Computed values

r²SCAN gives GeNiTe (#29) a spin polarization of the current (negative for minority spin) of 0.0 %.
r²SCAN gives MnSbSc (#189) a spin polarization of the current (negative for minority spin) of -46 %.
r²SCAN predicts that Co3GeSi2 (#19) has a spin polarization of the current (negative for minority spin) of 0.0 %.